First-principles data

Sn2ZrS3Te3 (space group P3m1, #156) by rVV10 → incompressibility 30 GPa
Sr2CaPbS4 (space group P2/m) by r2SCAN → a-axis lattice constant 7.266 Å, length of lattice vector b 4.205 Å, lattice parameter c 7.311 Å, theoretical density 4.341 g/cm3, average nearest-neighbor distance ⟨d_NN⟩ 2.947 Å, β angle of the conventional unit cell 109.4 deg
Bi2O2Se (space group I4/mmm, #139) by PET-OMAD-S (machine-learned potential) → frequency of the highest optical mode at Γ in the computed cell 469.4 1/cm
TiPtCu2 (space group Cmcm, #63) by PBEsol → DOS near E_F (about ±0.2 eV) 0.857 states/eV per atom, G_Hill 57.92 GPa, E_VRH 157.6 GPa, Poisson's ratio (Voigt–Reuss–Hill average) 0.360, polycrystalline longitudinal elastic wave velocity v_l 4.795 km s⁻¹, polycrystalline shear wave velocity 2.240 km s⁻¹